LaBe12Si (space group Fm-3c)
functional: r²SCAN
volume: 10.5 Å3/atom

ThPt2As (space group Pnma)
functional: r²SCAN
volume: 21.2 Å3/atom

BaLa7Sb6 (space group P21)
functional: r²SCAN+rVV10
volume: 33.3 Å3/atom

La3AuO4 (space group P4/mmm)
functional: r²SCAN
volume: 19.9 Å3/atom

Ca2Be3SnAs4 (space group R-3m)
functional: r²SCAN+rVV10
volume: 19.6 Å3/atom

TlRaBiTeO6 (space group F-43m)
functional: r²SCAN+rVV10
volume: 15.5 Å3/atom

Sr7Cu16PdO24 (space group Pmm2)
functional: r²SCAN+U
volume: 13.4 Å3/atom

Co3Ni12Bi (space group P4/mmm)
functional: r²SCAN
volume: 11.4 Å3/atom

Ga7As3O18 (space group P2/m)
functional: r²SCAN+rVV10
volume: 10.0 Å3/atom

RuAsSe (space group P21/c)
functional: r²SCAN
volume: 17.7 Å3/atom

Ag13Cu4Te3I15 (space group Pmm2)
functional: r²SCAN+rVV10
volume: 31.9 Å3/atom

LiCuTe (space group F-43m)
functional: r²SCAN+rVV10
volume: 19.7 Å3/atom

ordered Na3Sb0.5P0.5 (space group I41/amd)
functional: r²SCAN+rVV10
volume: 23.0 Å3/atom

Cd2PCl (space group Pna21)
functional: r²SCAN+rVV10
volume: 27.2 Å3/atom

Mg4Zn4P12ON24 (space group P-43m)
functional: r²SCAN+rVV10
volume: 11.5 Å3/atom

Hf2Si3As (space group Amm2)
functional: r²SCAN
volume: 16.9 Å3/atom

Fe5Pt4 (space group C2/m)
functional: r²SCAN
volume: 13.8 Å3/atom

Sc2TiTa2N5 (space group R-3m)
functional: r²SCAN
volume: 10.6 Å3/atom

Y3CoRuAu4Si6 (space group I-4m2)
functional: r²SCAN
volume: 17.3 Å3/atom

Cu3Zr8N12 (space group R-3m)
functional: GGA-PBEsol
volume: 13.5 Å3/atom

Na2Sr3LaCuZn4Si5 (space group R3m)
functional: r²SCAN+rVV10
volume: 22.4 Å3/atom

delta-Pd2Al3 (space group P-3m1)
functional: r²SCAN+rVV10
volume: 15.8 Å3/atom

ReIr7 (space group Fm-3m)
functional: r²SCAN
volume: 14.2 Å3/atom

HfTa2C3 (space group P-3m1)
functional: r²SCAN
volume: 11.5 Å3/atom